Task: estimate the r²SCAN on HSE06 geometries result for Fᵢ–Oᵢ in silicon (charge 0, spin 1/2, about Cs symmetry, nucleus: Si with 4 Si at 2.34 to 2.36 Å, 5.39 Å from the atom with the most spin, mean of 2 alike) (remark: this charge is never the stable one).
Answer: Voronoi spin population of the atom 0.031 electrons